* Pd2AuSn4 (C2/m): r2SCAN meta-GGA color coordinate L* 86, CIE 1976 a* coordinate 0.00, CIE b* 3, CIE 1976 a,b chroma 3
* GdFe2Si2 (I4/mmm): r2SCAN meta-GGA color coordinate L* 73, CIE 1976 a* coordinate 1, CIE b* 4, CIE 1976 a,b chroma 5
* ErCdGa (P-62m): r2SCAN meta-GGA color coordinate L* 79, CIE 1976 a* coordinate 1, CIE b* -3, CIE 1976 a,b chroma 3
* YSc2AuN (P4/mmm): r2SCAN meta-GGA color coordinate L* 71, CIE 1976 a* coordinate -3, CIE b* 2, CIE 1976 a,b chroma 4
* Y4CAsS2 (I4/mmm): r2SCAN meta-GGA color coordinate L* 60, CIE 1976 a* coordinate 4, CIE b* 5, CIE 1976 a,b chroma 6
* ordered Ta0.4Nb0.6 (Fmmm): r2SCAN meta-GGA color coordinate L* 75, CIE 1976 a* coordinate 3, CIE b* -3, CIE 1976 a,b chroma 4
* La6AsS5 (C2/m): r²SCAN+rVV10 color coordinate L* 44, CIE 1976 a* coordinate 28, CIE b* -15, CIE 1976 a,b chroma 32
* SrMgAl2 (Cmcm): r2SCAN meta-GGA color coordinate L* 82, CIE 1976 a* coordinate 2, CIE b* -2, CIE 1976 a,b chroma 3
* ZrPtCuZn (F-43m): r2SCAN meta-GGA color coordinate L* 68, CIE 1976 a* coordinate -3, CIE b* -6, CIE 1976 a,b chroma 7
* Th6AsP2S3 (C2/m): r2SCAN meta-GGA color coordinate L* 74, CIE 1976 a* coordinate 7, CIE b* 47, CIE 1976 a,b chroma 48
* MoGe2 (Pnma): r2SCAN meta-GGA color coordinate L* 75, CIE 1976 a* coordinate -1, CIE b* -2, CIE 1976 a,b chroma 2
* Ca4HfTa3N8 (R-3m): r2SCAN meta-GGA color coordinate L* 47, CIE 1976 a* coordinate 8, CIE b* -13, CIE 1976 a,b chroma 15